DFT results

| Crystal | Space group | Case | Functional | Remark | Result |
|---|---|---|---|---|---|
| Cu2Sb | P4/nmm | electrons | r²SCAN + SOC | The undoped crystal's own electrons and holes change the coefficient by 10 μV/K or more up to 10²¹ per cm³ at 300 K, up to 10²¹ at 600 K and up to 10²¹ at 900 K, and the second set's often at heavier doping and lower temperature too. Those values, of which some even have their sign reversed, hang on the overlap, and on giving electrons and holes the same relaxation time. r2SCAN can close a real gap | thermopower at 900 K for a doping level of 1e+18 cm⁻³ 5 μV K⁻¹; thermopower at 900 K for a doping level of 1e+19 cm⁻³ 5 μV K⁻¹; thermopower at 900 K for a doping level of 1e+20 cm⁻³ 5 μV K⁻¹; thermopower at 900 K for a doping level of 1e+21 cm⁻³ 6 μV K⁻¹ |
| Sr5SnSe6 | C2/m | electrons | HSE06 + SOC | - | thermopower at 900 K for a doping level of 1e+18 cm⁻³ -630 μV K⁻¹; thermopower at 900 K for a doping level of 1e+19 cm⁻³ -432 μV K⁻¹; thermopower at 900 K for a doping level of 1e+20 cm⁻³ -238 μV K⁻¹; thermopower at 900 K for a doping level of 1e+21 cm⁻³ -75 μV K⁻¹ |
| Al₃CuAs₂Se₂ | P4̄m2 | hole carriers | HSE06 + SOC | - | thermopower at 900 K for a doping level of 1e+18 cm⁻³ 715 μV K⁻¹; thermopower at 900 K for a doping level of 1e+19 cm⁻³ 517 μV K⁻¹; thermopower at 900 K for a doping level of 1e+20 cm⁻³ 323 μV K⁻¹; thermopower at 900 K for a doping level of 1e+21 cm⁻³ 150 μV K⁻¹ |
| BaGa4O7 | Pmn21 | electrons | r²SCAN + SOC | - | thermopower at 900 K for a doping level of 1e+18 cm⁻³ -506 μV K⁻¹; thermopower at 900 K for a doping level of 1e+19 cm⁻³ -310 μV K⁻¹; thermopower at 900 K for a doping level of 1e+20 cm⁻³ -134 μV K⁻¹ |
| GaCuTe₂ | R3m | hole carriers | r²SCAN + SOC | The undoped crystal's own electrons and holes change the coefficient by 10 μV/K or more up to 10²⁰ per cm³ at 300 K, up to 10²¹ at 600 K and up to 10²¹ at 900 K, and the second set's often at heavier doping and lower temperature too. Those values, of which some even have their sign reversed, hang on the overlap, and on giving electrons and holes the same relaxation time. r2SCAN can close a real gap. HSE06 gives these bands no gap | thermopower at 900 K for a doping level of 1e+18 cm⁻³ -52 μV K⁻¹; thermopower at 900 K for a doping level of 1e+19 cm⁻³ -51 μV K⁻¹; thermopower at 900 K for a doping level of 1e+20 cm⁻³ -43 μV K⁻¹; thermopower at 900 K for a doping level of 1e+21 cm⁻³ 41 μV K⁻¹ |
| Zr₂SrF₁₀ | C2/c | n-type carriers | HSE06 + SOC | - | thermopower at 900 K for a doping level of 1e+18 cm⁻³ -771 μV K⁻¹; thermopower at 900 K for a doping level of 1e+19 cm⁻³ -572 μV K⁻¹; thermopower at 900 K for a doping level of 1e+20 cm⁻³ -374 μV K⁻¹; thermopower at 900 K for a doping level of 1e+21 cm⁻³ -177 μV K⁻¹ |
| TlBiTe2 | R-3m | holes | r²SCAN + SOC | The undoped crystal's own electrons and holes change the coefficient by 10 μV/K or more up to 10¹⁹ per cm³ at 300 K, up to 10¹⁹ at 600 K and up to 10²⁰ at 900 K, and the second set's often at heavier doping and lower temperature too. Those values, of which some even have their sign reversed, hang on the gap, and on giving electrons and holes the same relaxation time. r2SCAN usually makes a gap too narrow. HSE06 gives these bands a gap of 0.05 eV | thermopower at 900 K for a doping level of 1e+18 cm⁻³ -3 μV K⁻¹; thermopower at 900 K for a doping level of 1e+19 cm⁻³ 25 μV K⁻¹; thermopower at 900 K for a doping level of 1e+20 cm⁻³ 163 μV K⁻¹; thermopower at 900 K for a doping level of 1e+21 cm⁻³ 113 μV K⁻¹ |
| BaH₂SiP₄O₁₄ | P1̄ | n-type carriers | r²SCAN + SOC | - | thermopower at 900 K for a doping level of 1e+18 cm⁻³ -559 μV K⁻¹; thermopower at 900 K for a doping level of 1e+19 cm⁻³ -362 μV K⁻¹; thermopower at 900 K for a doping level of 1e+20 cm⁻³ -175 μV K⁻¹; thermopower at 900 K for a doping level of 1e+21 cm⁻³ -36 μV K⁻¹ |
| TbRhSi3 | I4mm | holes | r²SCAN + SOC | The undoped crystal's own electrons and holes change the coefficient by 10 μV/K or more up to 10²¹ per cm³ at 300 K, up to 10²¹ at 600 K and up to 10²¹ at 900 K, and the second set's often at heavier doping and lower temperature too. Those values hang on the overlap, and on giving electrons and holes the same relaxation time. In the DFT code and without spin-orbit coupling, HSE06 gives these bands no gap | thermopower at 900 K for a doping level of 1e+18 cm⁻³ 5 μV K⁻¹; thermopower at 900 K for a doping level of 1e+19 cm⁻³ 5 μV K⁻¹; thermopower at 900 K for a doping level of 1e+20 cm⁻³ 5 μV K⁻¹; thermopower at 900 K for a doping level of 1e+21 cm⁻³ 5 μV K⁻¹ |
| In₆Ba₄O₁₃ | Iba2 | n-type carriers | HSE06 + SOC | - | thermopower at 900 K for a doping level of 1e+18 cm⁻³ -481 μV K⁻¹; thermopower at 900 K for a doping level of 1e+19 cm⁻³ -286 μV K⁻¹; thermopower at 900 K for a doping level of 1e+20 cm⁻³ -118 μV K⁻¹ |
| InNd₃C | Pm3̄m | n-type carriers | r²SCAN + SOC | The undoped crystal's own electrons and holes change the coefficient by 10 μV/K or more up to 10²¹ per cm³ at 300 K, up to 10²¹ at 600 K and up to 10²¹ at 900 K, and the second set's often at heavier doping and lower temperature too. Those values, of which some even have their sign reversed, hang on the overlap, and on giving electrons and holes the same relaxation time. r2SCAN can close a real gap. In the DFT code and without spin-orbit coupling, HSE06 gives these bands no gap | thermopower at 900 K for a doping level of 1e+18 cm⁻³ 27 μV K⁻¹; thermopower at 900 K for a doping level of 1e+19 cm⁻³ 27 μV K⁻¹; thermopower at 900 K for a doping level of 1e+20 cm⁻³ 22 μV K⁻¹; thermopower at 900 K for a doping level of 1e+21 cm⁻³ -25 μV K⁻¹ |
| Pd₂P₂O₇ | C2/c | hole carriers | r²SCAN + SOC | The undoped crystal's own electrons and holes change the coefficient by 10 μV/K or more up to 10¹⁹ per cm³ at 900 K, and the second set's often at heavier doping and lower temperature too. Those values, of which some even have their sign reversed, hang on the gap, and on giving electrons and holes the same relaxation time. r2SCAN usually makes a gap too narrow. HSE06 gives these bands a gap of 2.85 eV; The holes are so heavy that they may hop rather than move in bands, which the calculation assumes | thermopower at 900 K for a doping level of 1e+18 cm⁻³ -527 μV K⁻¹; thermopower at 900 K for a doping level of 1e+19 cm⁻³ 380 μV K⁻¹; thermopower at 900 K for a doping level of 1e+20 cm⁻³ 445 μV K⁻¹; thermopower at 900 K for a doping level of 1e+21 cm⁻³ 248 μV K⁻¹ |